Computed values

Ca<sub>2</sub>Y<sub>2</sub>In<sub>3</sub> (R-3m) by r²SCAN => average QTAIM atomic volume of Ca 17.8 Å³, average QTAIM atomic volume of Y 20.3 Å³, average QTAIM atomic volume of In 45.6 Å³
CaCo<sub>2</sub>P<sub>2</sub> (I4/mmm) by r²SCAN => average QTAIM atomic volume of Ca 12.0 Å³, average QTAIM atomic volume of Co 11.7 Å³, average QTAIM atomic volume of P 17.4 Å³
SrIrAs<sub>2</sub> (Cmcm) by r²SCAN => average QTAIM atomic volume of Sr 18.4 Å³, average QTAIM atomic volume of Ir 22.0 Å³, average QTAIM atomic volume of As 22.6 Å³
Y<sub>3</sub>GeTe<sub>2</sub> (Immm) by r2SCAN+rVV10 => average QTAIM atomic volume of Y 16.8 Å³, average QTAIM atomic volume of Ge 36.7 Å³, average QTAIM atomic volume of Te 40.1 Å³
Hf<sub>3</sub>Fe<sub>2</sub>In<sub>3</sub> (P-62m) by r²SCAN => average QTAIM atomic volume of Hf 15.6 Å³, average QTAIM atomic volume of Fe 17.8 Å³, average QTAIM atomic volume of In 23.1 Å³
Ti<sub>6</sub>C<sub>3</sub>P (P2<sub>1</sub>/m) by r²SCAN => average QTAIM atomic volume of Ti 10.2 Å³, average QTAIM atomic volume of C 14.4 Å³, average QTAIM atomic volume of P 19.9 Å³
Tl<sub>4</sub>S<sub>3</sub> (P2<sub>1</sub>/c) by r2SCAN+rVV10 => average QTAIM atomic volume of Tl 27.4 Å³, average QTAIM atomic volume of S 28.1 Å³
TiTaMn<sub>2</sub>Ir<sub>2</sub>Al<sub>2</sub> (P-4m2) by r²SCAN => average QTAIM atomic volume of Ti 8.9 Å³, average QTAIM atomic volume of Ta 12.6 Å³, average QTAIM atomic volume of Mn 13.6 Å³, average QTAIM atomic volume of Ir 25.3 Å³, average QTAIM atomic volume of Al 5.5 Å³
C13H7CdNO5 (P-1) by r2SCAN+rVV10 => average QTAIM atomic volume of N 11.7 Å³, average QTAIM atomic volume of H 5.8 Å³, average QTAIM atomic volume of Cd 15.2 Å³, average QTAIM atomic volume of C 9.2 Å³, average QTAIM atomic volume of O 15.9 Å³
Au<sub>4</sub>Sb (Imma) by r²SCAN => average QTAIM atomic volume of Au 19.2 Å³, average QTAIM atomic volume of Sb 20.1 Å³
KLiAgPS<sub>4</sub> (I-4) by r²SCAN => average QTAIM atomic volume of K 19.8 Å³, average QTAIM atomic volume of Li 4.0 Å³, average QTAIM atomic volume of Ag 22.6 Å³, average QTAIM atomic volume of P 10.3 Å³, average QTAIM atomic volume of S 29.8 Å³
CaMgAg<sub>2</sub>Ga<sub>2</sub> (P-3m1) by r²SCAN => average QTAIM atomic volume of Ca 15.1 Å³, average QTAIM atomic volume of Mg 6.3 Å³, average QTAIM atomic volume of Ag 26.9 Å³, average QTAIM atomic volume of Ga 23.9 Å³
TlPbLaBr<sub>6</sub> (P-31c) by r2SCAN+rVV10 => average QTAIM atomic volume of Tl 33.4 Å³, average QTAIM atomic volume of Pb 25.3 Å³, average QTAIM atomic volume of La 21.9 Å³, average QTAIM atomic volume of Br 42.9 Å³
ThCuSi (P-6m2) by r²SCAN => average QTAIM atomic volume of Th 23.0 Å³, average QTAIM atomic volume of Cu 16.9 Å³, average QTAIM atomic volume of Si 20.7 Å³
La3MnGaSe7 (P63) by r2SCAN+rVV10 => average QTAIM atomic volume of La 21.6 Å³, average QTAIM atomic volume of Mn 12.0 Å³, average QTAIM atomic volume of Ga 13.4 Å³, average QTAIM atomic volume of Se 31.0 Å³
CrCoAl<sub>12</sub> (Amm2) by r²SCAN => average QTAIM atomic volume of Cr 25.4 Å³, average QTAIM atomic volume of Co 30.1 Å³, average QTAIM atomic volume of Al 12.9 Å³
NiCu (Pnma) by r²SCAN => average QTAIM atomic volume of Ni 11.0 Å³, average QTAIM atomic volume of Cu 10.8 Å³
Tl<sub>6</sub>TaCl<sub>12</sub> (R-3) by r2SCAN+rVV10 => average QTAIM atomic volume of Tl 30.9 Å³, average QTAIM atomic volume of Ta 10.9 Å³, average QTAIM atomic volume of Cl 31.3 Å³
Y5Pd6 (Cmmm) by r²SCAN => average QTAIM atomic volume of Y 16.1 Å³, average QTAIM atomic volume of Pd 26.8 Å³
SbBO<sub>3</sub> (C2/c) by r2SCAN+rVV10 => average QTAIM atomic volume of Sb 19.8 Å³, average QTAIM atomic volume of B 1.6 Å³, average QTAIM atomic volume of O 15.6 Å³
MoMnCo (Imma) by r²SCAN => average QTAIM atomic volume of Mo 15.0 Å³, average QTAIM atomic volume of Mn 10.8 Å³, average QTAIM atomic volume of Co 11.9 Å³
Nb<sub>3</sub>Co<sub>5</sub>B<sub>2</sub> (P4/mbm) by r²SCAN => average QTAIM atomic volume of Nb 13.2 Å³, average QTAIM atomic volume of Co 11.9 Å³, average QTAIM atomic volume of B 8.3 Å³
VWCr (Cmcm) by r²SCAN => average QTAIM atomic volume of V 10.5 Å³, average QTAIM atomic volume of W 18.1 Å³, average QTAIM atomic volume of Cr 11.9 Å³
Ti2Mn2C3 (C2/m) by r²SCAN => average QTAIM atomic volume of Ti 8.6 Å³, average QTAIM atomic volume of Mn 11.3 Å³, average QTAIM atomic volume of C 11.4 Å³